Compound; Space group; Case; Theory; Remark; ΔE_sub [eV]
HfTaV2Ge2; P4mm, No. 99; substitutional Ti impurity at the Hf site (Ti_Hf), site fraction 1/4; SevenNet-0 (machine-learned potential); -; 0.24
Mg2C3; Pnnm; In substituting for Mg, 1 in 16; r2SCAN+rVV10; -; 3.15
Rb3WO3F3; R3, No. 146; substitutional P impurity at the O site (P_O), site fraction 1/9; HSE06 hybrid DFT; -; 5.43
Cd5ZnSeTe5; Cm, No. 8; substitutional Sb impurity at the Te site (Sb_Te) (site 1 of 5), site fraction 1/15; GGA-PBEsol; -; 1.50
ScNiZn4; Pmma; Ta substituting for Sc, 1 in 4; DFT-LDA; doubtful: it includes the strain energy of another functional's geometry; 1.62
TaNiSi; R-3m, No. 166; substitutional Ge impurity at the Si site (Ge_Si), site fraction 1/8; rev-vdW-DF2; doubtful: it includes the strain energy of another functional's geometry; 0.52
Ti4GaSiC2; P-6m2, No. 187; substitutional Hg impurity at the Ga site (Hg_Ga), site fraction 1/4; rMS-RPBEl; doubtful: it includes the strain energy of another functional's geometry; 0.73
Sc4Au3Sn; R-3m, No. 166; substitutional Al impurity at the Sn site (Al_Sn), site fraction 1/4; MACE-MPA-0 (machine-learned potential); -; 0.09
ScSb3S6; P21/m, No. 11; substitutional In impurity at the Sc site (In_Sc), site fraction 1/4; r2SCAN+D3(BJ); -; 4.19
ReO3-type TiF3; -; substitutional Mn impurity at the Ti site (Mn_Ti), site fraction 1/8; r2SCAN meta-GGA; -; 1.64
W2C; Pbcn; Mo substituting for W, 1 in 16; TM; doubtful: it includes the strain energy of another functional's geometry; -0.23
Ruddlesden-Popper Ba2ZrO4; -; substitutional Sc impurity at the Ba site (Sc_Ba), site fraction 1/10; PET-OMat-S (machine-learned potential); -; 0.34
α-RbN3; -; substitutional Na impurity at the Rb site (Na_Rb), site fraction 1/8; GGA-PBEsol; doubtful: the cell isn't fully relaxed; 0.60
orthorhombic perovskite ScAlO3; -; substitutional Ba impurity at the Sc site (Ba_Sc), site fraction 1/8; r2SCAN meta-GGA; doubtful: two programs disagree under PBEsol; 6.89
RuAl2; I4/mmm, No. 139; substitutional Cd impurity at the Ru site (Cd_Ru), site fraction 1/16; GGA-PBEsol; -; 2.97
TlCuPSe3; P21/c, No. 14; substitutional Mg impurity at the Tl site (Mg_Tl), site fraction 1/8; r2SCAN+rVV10; doubtful: a missing or small moment may come from starting with too little spin, or none; 0.98